## intermetallic PtCu4 [I4/m, no. 87]
r2SCAN+SOC results
remark: doubtful: it includes the strain energy of another functional's geometry
formation energy: -0.10 eV per atom